r2SCAN run on TaAlN [P4/nmm, tetragonal] finished: density = 9.365 g cm⁻³, average distance from each atom to its closest neighbor = 2.310 Å, a-axis length = 2.931 Å, lattice constant c = 9.161 Å, mean distance between the Al site and its first-shell neighbors = 2.646 Å
r2SCAN run on Al₄Ru₂CoCu [Amm2, orthorhombic] finished: density = 7.042 g cm⁻³, average distance from each atom to its closest neighbor = 2.514 Å, a-axis length = 3.006 Å, lattice parameter b = 5.831 Å, lattice constant c = 11.64 Å, average of the 14 shortest interatomic distances from the Al site = 2.720 Å
HSE06 run on Ag₂CdGeTe₃S [Cm, monoclinic], Cm order with 67% unlike pairs finished: density = 5.679 g cm⁻³, average distance from each atom to its closest neighbor = 2.507 Å
HSE06 run on ScB₂N₃ [Amm2, orthorhombic] finished: density = 2.915 g cm⁻³, average distance from each atom to its closest neighbor = 1.551 Å, a-axis length = 5.010 Å, lattice parameter b = 2.704 Å, lattice constant c = 18.27 Å, average of the 5 shortest interatomic distances from the B site = 1.998 Å
r2SCAN run on Mn₃Co₄Al [Cmcm, orthorhombic] finished: density = 7.789 g cm⁻³, average distance from each atom to its closest neighbor = 2.447 Å, a-axis length = 5.676 Å, lattice parameter b = 11.34 Å, lattice constant c = 5.665 Å
HSE06 run on In₃Al₄As₆Sb [Imm2, orthorhombic] finished: density = 4.680 g cm⁻³, average distance from each atom to its closest neighbor = 2.535 Å, a-axis length = 4.180 Å, lattice parameter b = 4.191 Å, lattice constant c = 41.47 Å, average of the 4 shortest interatomic distances from the In site = 2.644 Å
r2SCAN run on Cu2CdGeS2Te2 [P1] finished: density = 5.452 g cm⁻³, average distance from each atom to its closest neighbor = 2.405 Å, a-axis length = 7.019 Å, lattice parameter b = 7.038 Å, lattice constant c = 8.175 Å
r2SCAN run on HfW₂CrN₂ [P4mm, tetragonal] finished: density = 14.64 g cm⁻³, average distance from each atom to its closest neighbor = 2.131 Å, a-axis length = 3.049 Å, lattice constant c = 7.636 Å, average of the 5 shortest interatomic distances from the Hf site = 2.208 Å
r2SCAN+rVV10 run on FeSnPb₂O₆ [R-3, rhombohedral], R-3 order with 0% unlike pairs finished: density = 7.336 g cm⁻³, average distance from each atom to its closest neighbor = 2.046 Å, a-axis length = 5.275 Å, lattice constant c = 38.60 Å
HSE06 run on ordered Cd₀.₅Zn₀.₅Te [Pmm2, orthorhombic] finished: density = 5.607 g cm⁻³, average distance from each atom to its closest neighbor = 2.717 Å
r2SCAN run on Y2Ru2O7 [Fd-3m], -2% biaxial strain in the (001) plane finished: density = 6.370 g cm⁻³, average distance from each atom to its closest neighbor = 2.042 Å, shortest O–neighbor distance in the first coordination shell = 1.986 Å, maximum first-shell bond length around oxygen = 2.184 Å, ε⊥ (normal to the (001) plane) = 1.762 %
PBEsol run on LuY₂Fe₉ [R-3m, rhombohedral] finished: density = 8.430 g cm⁻³, average distance from each atom to its closest neighbor = 2.511 Å, a-axis length = 4.951 Å, lattice constant c = 23.81 Å, average of the 20 shortest interatomic distances from the Lu site = 3.073 Å
r2SCAN run on GaScO₃ [R3m, rhombohedral] finished: density = 4.638 g cm⁻³, average distance from each atom to its closest neighbor = 2.030 Å, a-axis length = 3.306 Å, lattice constant c = 18.46 Å, average of the 4 shortest interatomic distances from the Sc site = 1.962 Å
r2SCAN run on ZrAu3S4 [P-43m] finished: density = 6.398 g cm⁻³, average distance from each atom to its closest neighbor = 2.480 Å, a-axis length = 5.947 Å, average of the 4 shortest interatomic distances from the Au site = 2.535 Å
r2SCAN run on HgIrLi₂ [I4/mmm, tetragonal] finished: density = 11.55 g cm⁻³, a-axis length = 3.937 Å, average of the 12 shortest interatomic distances from the Hg site = 2.745 Å
r2SCAN run on Ta₃Os [Pm-3n, cubic] finished: density = 17.89 g cm⁻³, average distance from each atom to its closest neighbor = 2.648 Å, a-axis length = 5.143 Å, average of the 12 shortest interatomic distances from the Os site = 2.875 Å
r2SCAN run on HfScIr₂ [P4/mmm, tetragonal] finished: density = 14.72 g cm⁻³, average distance from each atom to its closest neighbor = 2.805 Å
r2SCAN run on NiIrPt₄Al₈ [P2/m, monoclinic] finished: density = 9.890 g cm⁻³, average distance from each atom to its closest neighbor = 2.531 Å, a-axis length = 7.233 Å, lattice parameter b = 4.214 Å, lattice constant c = 7.283 Å, β angle of the conventional unit cell = 109.4 deg
HSE06 run on Ac₂HfN₂Te₂ [I4/mmm, tetragonal] finished: density = 9.123 g cm⁻³, average distance from each atom to its closest neighbor = 2.615 Å, a-axis length = 4.384 Å, lattice constant c = 17.35 Å, mean distance between the Te site and its first-shell neighbors = 3.039 Å
HSE06 run on H₈Mn₃P₂O₁₂ [P2₁/c, monoclinic] (remark: not the ground state) finished: density = 2.998 g cm⁻³, average distance from each atom to its closest neighbor = 1.343 Å, a-axis length = 9.405 Å, lattice parameter b = 4.754 Å, lattice constant c = 10.73 Å, β angle of the conventional unit cell = 99.72 deg [experimental value: density 2.96 g/cm³ (metaswitzerite, calculated from X-ray cell)]
r2SCAN run on Fe6AlSnC2 [P4/mmm], P4/mmm order with 67% unlike pairs finished: density = 7.388 g cm⁻³, average distance from each atom to its closest neighbor = 2.076 Å
r2SCAN run on ZrCo₂Sb₂ [P-3m1, trigonal] finished: density = 8.248 g cm⁻³, average distance from each atom to its closest neighbor = 2.586 Å, a-axis length = 4.322 Å, lattice constant c = 5.634 Å, average of the 4 shortest interatomic distances from the Sb site = 2.561 Å
r2SCAN run on BaPbIrGe₂ [I4mm, tetragonal] finished: density = 9.513 g cm⁻³, average distance from each atom to its closest neighbor = 2.743 Å, a-axis length = 4.708 Å, lattice constant c = 10.74 Å, average of the 5 shortest interatomic distances from the Ir site = 2.550 Å
r2SCAN run on A15 Zr₃Au, -2% biaxial strain in the (110) plane finished: density = 9.544 g cm⁻³, average distance from each atom to its closest neighbor = 2.806 Å, shortest Au–neighbor distance in the first coordination shell = 3.016 Å, maximum first-shell bond length around gold = 3.143 Å, ε⊥ (normal to the (110) plane) = 1.932 %